DFT results

clean α-Al2O3(0001) slab, surface Al atom (bonded to 3 O, and to Cl of the adsorbate; 0.2 Å above the adsorbate-free surface's top heavy atom; one of 3 alike) beside reacted SiHCl3 (split into Cl2HSi (on Al and O) and Cl (on Al)), 0.73 nm⁻² coverage by HSE06 ΔSCF on r2SCAN+rVV10 geometries (remark: its lab check passed, but had no case like this; other products may be lower) → XPS chemical shift of Al 2p3/2 from the substrate component 0.33 eV